| crystal | system | method | ω_harm (lowest mode of the band) [cm^-1] | highest harmonic normal-mode frequency within the band [cm^-1] | harmonic frequency (E ⊥ surface) [cm^-1] | IR frequency in the harmonic approximation, with the E-field along the surface [cm^-1] |
|---|---|---|---|---|---|---|
| otherwise H-terminated Si(110) | band of the Si-H stretch of SiH bonded to three Si (2 modes per cell) at the reacting site before the step SiH3* → SiH* + H2(g) (at two bonded surface atoms (Si-SiH3 and Si-H)), lateral cell size 1.3 nm² | r²SCAN+rVV10 | 2142 | 2158 | 2154 | 2149 |